## intermetallic Ta5HgBi2 (space group No. 123), (001) face
r2SCAN results
remark: on the Bi side of (001), next to Ta
r2SCAN final-state (FS) energy of H2 split into neighbouring adsorbates: 0.03 eV

## Lu2Mg2NiCuBi4 (space group R3m), (01-18) surface
r2SCAN results
remark: on the second side of (01−18), next to Lu and Ni
r2SCAN final-state (FS) energy of H2 split into neighbouring adsorbates: -0.66 eV

## B1 Bi2 Hf2 (space group No. 164), (0001) face
r2SCAN results
remark: on (0001), next to B and Hf
r2SCAN final-state (FS) energy of H2 split into neighbouring adsorbates: 0.41 eV

## intermetallic TiTaBi (space group No. 129), (001) face
r2SCAN results
remark: on (001), next to Ta and Ti
r2SCAN final-state (FS) energy of H2 split into neighbouring adsorbates: 0.10 eV

## sodium strontium tantalum oxide (Na3Sr2TaO6) (space group No. 12), (131) face
r2SCAN results
remark: on (131), nearest to O and Sr
r2SCAN final-state (FS) energy of H2 split into neighbouring adsorbates: -0.56 eV

## half-Heusler lithium magnesium nitride, (110) face
r2SCAN results
remark: on (110), next to Li, Mg and N
r2SCAN final-state (FS) energy of H2 split into neighbouring adsorbates: -2.08 eV

## intermetallic YMg4Cu (space group No. 65), (110) face
r2SCAN results
remark: on (110), next to Mg and Y
r2SCAN final-state (FS) energy of H2 split into neighbouring adsorbates: -0.40 eV

## Hg1 Mn1 Pt1 Te40 Zn37 (space group No. 6), (010) face
r2SCAN results
remark: on the second side of (010), next to Mn
r2SCAN final-state (FS) energy of H2 split into neighbouring adsorbates: 1.56 eV

## lanthanum manganese hafnium oxide (La2MnHfO6) (space group No. 14), (112) face
r2SCAN results
remark: on (112), next to La, Mn and O
r2SCAN final-state (FS) energy of H2 split into neighbouring adsorbates: -0.04 eV

## MgCdTe2 (space group P-4m2), (112) surface
r2SCAN results
remark: on (112), next to Cd, Mg and Te
r2SCAN final-state (FS) energy of H2 split into neighbouring adsorbates: 1.00 eV

## Sc7VO12 (space group C2/c), (111) surface
r2SCAN results
remark: on (111), next to O and V
r2SCAN final-state (FS) energy of H2 split into neighbouring adsorbates: 0.75 eV

## Ba6 F6 O1 Se2 (space group No. 162), (2-1-11) face
r2SCAN results
remark: on (2−1−11), next to Ba and O
r2SCAN final-state (FS) energy of H2 split into neighbouring adsorbates: -0.75 eV